compound, symmetry, method, remark, ω_max(Γ) [cm-1]
SrGa2Te4, "I422, #97", r²SCAN+rVV10, without LO-TO splitting, 236